Computed values

Ag2CdSiO4 (I-4) / r²SCAN / electric field gradient V$_{zz}$ at Cd 19.5 ×10²¹ V/m² / Cd-site field-gradient asymmetry parameter 0.00 / electric field gradient V$_{zz}$ at Si -0.122 ×10²¹ V/m² / Si-site field-gradient asymmetry parameter 0.00 / electric field gradient V$_{zz}$ at O -3.58 ×10²¹ V/m² / O-site field-gradient asymmetry parameter 0.77
Pd$_{2}$LaCa$_{3}$ (Pmc2$_{1}$, #26) / r²SCAN / electric field gradient V$_{zz}$ at La 4.61 ×10²¹ V/m² / La-site field-gradient asymmetry parameter 0.53 / absolute value of the nuclear quadrupole coupling constant of lanthanum 23.0 MHz / highest nuclear quadrupole resonance frequency of lanthanum 4.78 MHz
ScGa2 (Cmmm) / r²SCAN / electric field gradient V$_{zz}$ at Sc -0.45 ×10²¹ V/m² / Sc-site field-gradient asymmetry parameter 0.73 / absolute value of the nuclear quadrupole coupling constant of scandium 2.37 MHz / highest nuclear quadrupole resonance frequency of scandium 0.480 MHz
1T-TiSeS / r2SCAN+rVV10 / electric field gradient V$_{zz}$ at Ti -1.81 ×10²¹ V/m² / Ti-site field-gradient asymmetry parameter 0.00 / absolute value of the nuclear quadrupole coupling constant of titanium 10.8 MHz / highest nuclear quadrupole resonance frequency of titanium 2.31 MHz / electric field gradient V$_{zz}$ at Se -6.30 ×10²¹ V/m² / Se-site field-gradient asymmetry parameter 0.00
RhRuTaO6 (P42nm) / r²SCAN / electric field gradient V$_{zz}$ at Ta -5.78 ×10²¹ V/m² / Ta-site field-gradient asymmetry parameter 0.81 / absolute value of the nuclear quadrupole coupling constant of tantalum 443 MHz / highest nuclear quadrupole resonance frequency of tantalum 88.3 MHz
PbFr$_{2}$Cl$_{6}$ (Fm-3m, #225) / r2SCAN+rVV10 / electric field gradient V$_{zz}$ at Fr 0.00 ×10²¹ V/m² / electric field gradient V$_{zz}$ at Pb 0.00 ×10²¹ V/m² / electric field gradient V$_{zz}$ at Cl 18.0 ×10²¹ V/m² / Cl-site field-gradient asymmetry parameter 0.00 / absolute value of the nuclear quadrupole coupling constant of chlorine 35.6 MHz / highest nuclear quadrupole resonance frequency of chlorine 17.8 MHz
HfCrAgS$_{4}$ (Cm, #8) / r²SCAN / electric field gradient V$_{zz}$ at Hf -3.07 ×10²¹ V/m² / Hf-site field-gradient asymmetry parameter 0.73 / absolute value of the nuclear quadrupole coupling constant of hafnium 251 MHz / highest nuclear quadrupole resonance frequency of hafnium 50.6 MHz
Zr$_{2}$Am$_{2}$O$_{7}$ pyrochlore / r²SCAN / electric field gradient V$_{zz}$ at Zr 14.3 ×10²¹ V/m² / Zr-site field-gradient asymmetry parameter 0.00 / absolute value of the nuclear quadrupole coupling constant of zirconium 60.7 MHz / highest nuclear quadrupole resonance frequency of zirconium 18.2 MHz
Ti3TaPd2 (P4/mmm) / r²SCAN / electric field gradient V$_{zz}$ at Ta 15.5 ×10²¹ V/m² / Ta-site field-gradient asymmetry parameter 0.04 / absolute value of the nuclear quadrupole coupling constant of tantalum 1191 MHz / highest nuclear quadrupole resonance frequency of tantalum 255 MHz / electric field gradient V$_{zz}$ at Pd -5.08 ×10²¹ V/m² / Pd-site field-gradient asymmetry parameter 0.04
Mo$_{4}$U$_{2}$K$_{6}$O$_{21}$ (P-1, #2) / r²SCAN / electric field gradient V$_{zz}$ at U 82.4 ×10²¹ V/m² / U-site field-gradient asymmetry parameter 0.37
Pd$_{2}$Mg$_{4}$Y (P4$_{2}$/mnm, #136) / r²SCAN / electric field gradient V$_{zz}$ at Pd -4.20 ×10²¹ V/m² / Pd-site field-gradient asymmetry parameter 0.19 / absolute value of the nuclear quadrupole coupling constant of palladium 67.0 MHz / highest nuclear quadrupole resonance frequency of palladium 20.0 MHz
Sn$_{2}$PdIrLa (P4/nmm, #129) / r²SCAN / electric field gradient V$_{zz}$ at La 1.58 ×10²¹ V/m² / La-site field-gradient asymmetry parameter 0.00 / absolute value of the nuclear quadrupole coupling constant of lanthanum 7.88 MHz / highest nuclear quadrupole resonance frequency of lanthanum 1.69 MHz / electric field gradient V$_{zz}$ at Pd -2.35 ×10²¹ V/m² / Pd-site field-gradient asymmetry parameter 0.00